{"formula": "Sr2Rh4AgSb3", "sg": "P-4m2", "case": "Au substituting for Rh (site 1 of 3), 1 in 16", "xc": "r2SCAN+SOC", "remark": "doubtful: it includes the strain energy of another functional's geometry", "substitution energy E_sub [eV]": 0.91}
{"formula": "Hf2Co2In", "case": "(100)-cut slab, film thickness ~7 Å, plane indexed on the ordered lattice, Ir replacing the outermost Co atoms", "xc": "GGA-PBEsol", "E_vac − E_F [eV]": 3.97}
{"formula": "MgLaY", "case": "(100)-cut slab, ~8 Å thick, outermost Mg replaced by Cd", "xc": "GGA-PBEsol", "average nearest-neighbor distance [Å]": 3.221, "z_max − z_min of the atomic positions [Å]": 5.447, "nearest-neighbour distance from a substitution site to the rest of the slab [Å]": 3.085}
{"formula": "TaPd", "sg": "P4/nmm, tetragonal", "case": "point defect W_{Pd}, dopant: W, 6.25%", "xc": "r²SCAN", "density of states within about 0.4 eV of the Fermi energy [states/eV per atom]": 0.553}
{"formula": "FeCo3Pd2", "sg": "P-3m1, trigonal", "xc": "r²SCAN", "elastic tensor component C13 [GPa]": 112.3, "elastic tensor component C33 [GPa]": 354.3, "elastic tensor component C44 [GPa]": 50.75, "maximum spin magnetic moment on a single atom [μ_B]": 2.996, "Voigt-Reuss-Hill Poisson ratio ν_VRH": 0.355, "v_L (polycrystal) [km s⁻¹]": 5.233}
{"formula": "ordered In0.5Al0.5As0.5Sb0.5", "sg": "P3m1, trigonal", "case": "point defect Pb_{In} (next to 1 As and 3 Sb), 1 out of 8", "xc": "r2SCAN+rVV10", "theoretical HOMO-LUMO energy gap ΔE_HL [eV]": 0.000}
{"formula": "MgZnS2", "sg": "Pmc21", "case": "(010) surface, 6.8 Å film", "xc": "GGA-PBEsol", "valence band maximum below the vacuum level [eV]": 6.33}
{"formula": "Hf2SnS5Se", "sg": "P3m1, trigonal", "case": "point defect P_{Se}, 1 out of 4", "xc": "HSE06+D3(BJ)", "remark": "doubtful", "theoretical widest band gap in the vicinity of the Fermi level [eV]": 0.844, "total spin magnetic moment of the cell [μ_B]": 0.000, "maximum spin magnetic moment on a single atom [μ_B]": 0.000}